Calculated properties

When orthorhombic YGeSbO₅ (Pbca) is calculated with r2SCAN + SOC, the valence spin splitting is 0.00 meV, the valence spin splitting coefficient α is 0.00 eV Å, the conduction spin splitting is 0.00 meV and the conduction spin splitting coefficient α is 0.00 eV Å. We ran r2SCAN+rVV10 on C8H12O2S (P21) and found that its electron effective mass is 4.50 m_e. We ran r2SCAN meta-GGA on Fe2AlSi (Pm-3m) and found that its electrons per atom (filled shells, Fe 3d) is 7.2, its band centre from the Fermi level (filled shells, Fe 3d) is -1.58 eV, its electrons per atom (filled shells, Al 3p) is 2.3, its band centre from the Fermi level (filled shells, Al 3p) is -4.37 eV, its electrons per atom (filled shells, Si 3p) is 2.8 and its band centre from the Fermi level (filled shells, Si 3p) is -4.92 eV. When Na3TiF7 (Cm) is calculated with r2SCAN meta-GGA, the volume is 12.7 Å³/atom. We ran r2SCAN meta-GGA on Ca2CuN2 (I4/mmm) and found that its unscreened plasma energy of free electrons is 1.91 eV, its lowest plasmon is 0.85 eV, its width of clear window above plasmon is 0.00 eV, its sunlight absorbed by an opaque piece is 72 %, its daylight through a 10 nm film is 81 % and its width of hyperbolic range is 0.29 eV. When monoclinic Na₂ScPuSe₄ (P2/m) is calculated with r2SCAN+rVV10, the volume is 24.6 Å³/atom. We ran r2SCAN+rVV10 on monoclinic Tl₃TiBr₇ (Cm) and found that its formation energy is -1.09 eV/atom. When orthorhombic PdPt₃Cu₂ (Fddd) is calculated with r2SCAN meta-GGA, the permittivity at 633 nm (ε1) is -16 and the permittivity at 633 nm (ε2) is 23. When Nb2MoSn (P42/mmc) is calculated with r2SCAN meta-GGA, the plasma frequency is 2.37 eV, the rms Fermi velocity is 2.85 ×10⁵ m/s, the resistivity times mean free path is 28.3 ×10⁻¹⁶ Ω m², the lowest plasma frequency is 2.31 eV, the highest plasma frequency is 2.49 eV and the resistivity times mean free path along best axis is 26.0 ×10⁻¹⁶ Ω m². We ran r2SCAN+rVV10 on monoclinic Zr(HPO₄)₂·H₂O (P2₁/c) and found that its electrons per atom (filled shells, O 2p) is 5.0 and its band centre from the valence band top (filled shells, O 2p) is -2.71 eV. We ran r2SCAN meta-GGA on SrMg9Zn2 (I41/amd) and found that its states at the Fermi level is 0.34 per eV per atom. When orthorhombic Sr₃ZnAs₃ (Cmce) is calculated with r2SCAN+rVV10, the plasma frequency is 1.89 eV, the rms Fermi velocity is 2.43 ×10⁵ m/s, the resistivity times mean free path is 36.1 ×10⁻¹⁶ Ω m², the lowest plasma frequency is 1.69 eV, the highest plasma frequency is 2.20 eV and the resistivity times mean free path along best axis is 25.5 ×10⁻¹⁶ Ω m².